First-principles data

hexagonal delafossite ScCuO2, Mn_Sc, 1 out of 8; r²SCAN; M_tot per cell 4 μB; maximum atom-resolved spin moment 3.898 μB
HfGe (110) (Cmcm), 10.4-Å-thick slab; MACE-MPA-0 (machine-learned potential); surface formation energy 1.89 J/m^2
HfRuNiSi2 (I-4m2), Ru_Hf^0, 25-atom host supercell, chemical potentials taken from the elemental phases; BEEF-vdW (remark: doubtful: it includes the strain energy of another functional's geometry); E_f 2.81 eV
Rb2AuCuTe2 (C2/m), (100) surface, 8.0 Å film; GGA-PBEsol; surface formation energy 0.07 J/m^2
Sc5Sn3 (P63/mcm), Bi_Sn, 1 out of 12; r²SCAN; a 8.440 Å; c 6.092 Å; mean dopant–neighbour distance over the 11 closest atoms 3.186 Å; relative variation of the volume per atom 0.299 %
PbSn2HgTe4 (P2/m), Te_Sn^0 (site 1 of 2), supercell of 32 atoms; BEEF-vdW; D(E) averaged from about 0.4 eV below to about 0.4 eV above E_F 0.344 states/eV per atom
HfZr5Ga2O2 (Amm2); GGA-PBEsol; D(E) averaged from about 0.4 eV below to about 0.4 eV above E_F 0.563 states/eV per atom; mixing enthalpy with respect to Cmcm Zr3GaO and Cmcm Hf3GaO -0.744 meV atom⁻¹
Y2Ni2Sn (Immm); GGA-PBEsol; D(E) averaged from about 0.2 eV below to about 0.2 eV above E_F 0.739 states/eV per atom
Cd2Sn2BiSb3 (C2); GGA-PBEsol; heat of formation 0.03 eV per atom
ZrCo2P2 (P-3m1), (11-20) surface, 5.4 Å film; SevenNet-l3i5 (machine-learned potential); surface formation energy 1.82 J/m^2
Sc2TiSnN (P4/mmm), As substituting for N, 1 in 6; r2SCAN+D3(BJ); D(E) averaged from about 0.4 eV below to about 0.4 eV above E_F 0.812 states/eV per atom
CeTeCl (001) (P4/nmm), 8.1-Å-thick slab; PET-OMat-S (machine-learned potential); surface formation energy 0.33 J/m^2
lanthanum yttriate (10-11) (P6/mmm), 4.0-Å-thick slab; HSE12 (remark: doubtful: it includes the strain energy of another functional's geometry); surface formation energy 0.67 J/m^2
La2RhCo3As4 (P-4m2), Sc substituting for La, 12.5% Sc; r²SCAN (remark: doubtful); M_tot per cell 5.021 μB
SnSi8C (P1), Sn_i^0, 30-atom host supercell, chemical potentials taken from the elemental phases; HSE (remark: doubtful: it includes the strain energy of another functional's geometry); E_f 2.28 eV
Pd5ZnP (P4/mmm), Pd_i^0, supercell of 28 atoms; rev-vdW-DF2; D(E) averaged from about 0.4 eV below to about 0.4 eV above E_F 0.418 states/eV per atom